Computed values

Within r2SCAN+rVV10, 2,2,6,6-tetramethyl-3,5-heptanedione (enol) adsorbed on a-SiO₂ with an OH site density of 4.1 sites/nm² (1.45 nm² cell) (remark: one patch of a glass that a learned potential made; the slab has a lower form) is found to have a dipole moment change per cell upon adsorption (positive end outward = positive) of 0.16 e Å, an adsorption-energy ZPE correction of 0.06 eV and a molar entropy of adsorption (harmonic) at 250 °C and 1 bar of -201 J/(mol K).
Within r2SCAN+rVV10, RuO4 adsorbed on amorphous Si₃N₄ slab terminated by F (4.3 per nm²) and NH (4.3 per nm²) (1.16 nm² cell) (remark: one patch of a glass that a learned potential made; the slab has a lower form) is found to have a dipole moment change per cell upon adsorption (positive end outward = positive) of 0.00 e Å, an adsorption-energy ZPE correction of 0.01 eV and a molar entropy of adsorption (harmonic) at 250 °C and 1 bar of -137 J/(mol K).
Within r2SCAN+rVV10, triethylaluminium adsorbed on bare W(110) slab (1.13 nm² cell) (remark: a lower, reacted state exists) is found to have a dipole moment change per cell upon adsorption (positive end outward = positive) of 0.69 e Å, a ΔΦ of -1.10 eV, an adsorption-energy ZPE correction of -0.05 eV and a molar entropy of adsorption (harmonic) at 250 °C and 1 bar of -229 J/(mol K).
CF3COOH adsorbed on amorphous HfO2 with 6.7 OH per nm² (1.19 nm² cell) was studied in r2SCAN+rVV10 (remark: one patch of a glass that a learned potential made), where its dipole moment change per cell upon adsorption (positive end outward = positive) equals -0.04 e Å, its adsorption-energy ZPE correction equals 0.00 eV and its molar entropy of adsorption (harmonic) at 250 °C and 1 bar equals -193 J/(mol K).